{"compound": "gas-phase reaction SbCl3(OMe2) → SbCl3 + Me2O", "method": "PBE0-D3(BJ)", "remark": "a ligand is only loosely held", "Sb-O bond distance to the departing ligand in the reactant complex [Å]": 2.711, "total Wiberg-Mayer bond index to the leaving ligand": 0.11, "total Bader charge of the departing ligand in the reactant complex [e]": 0.02, "ΔE_elec for dissociation into unrelaxed fragments [kJ mol⁻¹]": 44}
{"compound": "[InF4(H2O)2]⁻ + F⁻ = [InF5(H2O)]²⁻ + H2O (aqueous)", "method": "ωB97M-V/SMD//B3LYP-D4 with 12 explicit outer waters plus a DLPNO-CCSD(T) correction found without them", "remark": "the same calculation in ωB97M-V/SMD missed its lab check; the method's mean absolute error on like measurements is 2.3 log units", "log10 of the association constant at 25 °C": 0.6}